DFT results

Q: What does DFT-LDA give for indium incorporated on the cadmium sublattice in alpha-CdSO4 [Pmn2_1] (substitution level 1/4) (remark: doubtful)?
A: The net μ_spin per cell is 0.000 Bohr magnetons and the maximum local spin moment is 0.000 Bohr magnetons.

Q: What does PBE+D3(BJ) give for selenium incorporated on the sulfur sublattice (site 1 of 4) in Mo3ReS8 [Pmm2] (substitution level 1/16)?
A: The substitution energy E_sub is 0.42 eV.

Q: What does HSE06@PBE give for the (100) surface of Al3PAs2 [I-4m2] (3.9 Å film)?
A: The IP is 6.16 eV.

Task: estimate the DFT (PBEsol) result for a neutral yttrium-site vacancy in YSc2InN4 [I4/mmm] (calculated in a cell of 32 atoms) (remark: doubtful: the moment doesn't fit the electron count, so bands are partly filled on this k-mesh).
Answer: theoretical width of the largest electronic gap close to EF 0.599 eV and theoretical energy of the lowest unoccupied state relative to the highest occupied state 0.000 eV

Q: What does DFT (PBEsol) give for SnSi5(010) [Imm2] (slab thickness 5.9 Å, H-passivated)?
A: The z_max − z_min of the non-H nuclei in the slab is 4.168 angstrom and the d_min (non-H atoms only) is 2.339 angstrom.

Q: What does PBE+D3(BJ) give for ZrSnS4 [P2/m] (remark: doubtful)?
A: The GH is 20.89 GPa, the E_VRH is 52.28 GPa and the νH is 0.251.

Task: estimate the GFN1-xTB (tight binding) result for CSi3 [R-3].
Answer: N(E) within ~0.4 eV of EF 0.238 states/eV per atom

Task: estimate the DFT-LDA result for a neutral germanium-site vacancy (site 3 of 3) in Si2CGe [Pm] (24-atom cell, chemical potentials of the pure elements) (remark: doubtful: it includes the strain energy of another functional's geometry).
Answer: energy of formation 1.38 eV

Q: What does PBE0@PBE give for H4NBr phase IV(110) (d_slab = 8.4 Å)?
A: The IP is 6.78 eV.

Task: estimate the rev-vdW-DF2 result for a sheet of In2Te5 [Cmc2_1] (1-layer-thick film).
Answer: IP 5.16 eV

Q: What does rev-vdW-DF2 give for Ni3Al4(110) [C2/m] (d_slab = 3.6 Å)?
A: The N(E) within ~0.2 eV of EF is 0.634 states/eV per atom.

Task: estimate the DFT (PBE) result for S substituting for N in Si2N2O [Cmc21] (1 in 12).
Answer: net μ_spin per cell 1 Bohr magnetons and maximum local spin moment 0.243 Bohr magnetons